| Crystal | Symmetry | Functional | Highest spin magnetic moment among all atomic sites [μ_B] |
|---|---|---|---|
| NiZn2Ag3Na3O6 | P31m, No. 157 | hybrid DFT (HSE06) | 1.940 |